First-principles data

Ba1 O9 Sr2 Ti3 in P4/mmm was studied in DFT-r2SCAN, where its formation energy equals -3.48 eV/atom.
Co2 Si1 Tm1 in Pnma was studied in DFT-PBE, where its formation energy equals -0.55 eV/atom.
Within SevenNet-l3i5+D3(BJ) (machine-learned potential), HfSi3O8 in P3m1 is found to have a formation energy of -2.85 eV/atom.
O6 Sc2 Sr1 Ti1 in Imm2 was studied in DFT-PBE (remark: doubtful: it includes the strain energy of another functional's geometry), where its formation energy equals -3.18 eV/atom.